Simulation summary

a rearranged form of bare monoclinic HfO2(001), after adsorbing 0.9 HBr per nm², 1.05 nm² cell / r²SCAN+rVV10 / mean Bader charge of added H bonded to 1 O: 0.61 e / average H-O distance for added H with 1 bonded O neighbors: 0.962 Å